First-principles data

α-cristobalite SiO₂(101) with 4.9 single Si-OH groups per nm², reaction O-SiMe3* + AlMe2(OiPr) → O-AlMe(OiPr)* + SiMe4 (inhibitor's displacement; following O-H* + SiMe3(NMe2) → O-SiMe3* + HNMe2; the grafted Si is bonded to one O of the surface), A = 1.63 nm² per surface cell
functional: HSE06-D3(BJ)//r²SCAN+rVV10
remark: not checked against measurements; a higher saddle may lie on the way
Ea from the adsorbed state: 2.04 eV
saddle-point energy relative to the separated reactants: 0.44 eV
activation energy of the reverse reaction starting from the adsorbed products: 2.22 eV